Computed values

| Crystal | Space group | Theory | Result |
|---|---|---|---|
| Na4Tm3ScTe8 | R-3m | r²SCAN+rVV10 | minimum Sc–Te interatomic distance 2.97 angstrom; minimum Tm–Te interatomic distance 3.03 angstrom; minimum Na–Te interatomic distance 3.18 angstrom |
| BaZnSbI | R-3m | r²SCAN+rVV10 | minimum Zn–Sb interatomic distance 2.76 angstrom; minimum Ba–I interatomic distance 3.38 angstrom |
| monoclinic PON | #9 | r²SCAN | minimum P–N interatomic distance 1.53 angstrom; minimum P–O interatomic distance 1.56 angstrom |
| Nb2CuIn | P4/mmm | r²SCAN | minimum Cu–In interatomic distance 2.77 angstrom; shortest Nb–Nb distance 2.77 angstrom |
| monoclinic Na$_5$GeP$_3$ | #14 | r²SCAN | minimum Ge–P interatomic distance 2.33 angstrom; minimum Na–P interatomic distance 2.85 angstrom |
| monoclinic Sr$_2$AgIn | #11 | r²SCAN | minimum Ag–In interatomic distance 2.85 angstrom; minimum Sr–Ag interatomic distance 3.31 angstrom |
| monoclinic Zr$_6$C$_5$ | #12 | r²SCAN | minimum Zr–C interatomic distance 2.25 angstrom |
| Ba2LaPt4Sn3 | P-4m2 | r²SCAN | minimum Pt–Sn interatomic distance 2.69 angstrom; minimum La–Pt interatomic distance 2.88 angstrom; minimum Ba–Pt interatomic distance 3.49 angstrom |